Calculated properties

Q: What does r2SCAN give for In6GaP5As2 (space group I4mm)?
A: The volume is 21 Å³ per atom.

Task: estimate the HSE06 result for a two-dimensional (2D) nanosheet of Hf3SnS8.
Answer: theoretical band gap 1.0 eV

Task: estimate the PW91 result for CoAg (space group P-6m2).
Answer: density of states within about 0.2 eV of the Fermi level 0.981 states/eV per atom, mean Fermi velocity 3.427 10⁵ m/s, spin polarisation near the Fermi level -69.51 % and largest spin moment on one atom 1.832 μB

Q: What does PBE give for Y2ScAlN4 (space group R3m) (remark: doubtful: the gap is so narrow that the bands may be inverted)?
A: The hole mass (harmonic mean over directions) is 0.409 m_e.